Calculated properties

formula  symmetry  theory  strongest infrared line [cm-1]  strongest infrared line's intensity [km/mol]  total infrared intensity [km/mol]  highest polar longitudinal frequency [cm-1]
As2Te3O11  P-1  r2SCAN+rVV10 and r2SCAN  748  2674  15158  893
ZrTi2O6  P1  r2SCAN  379  900  17237  830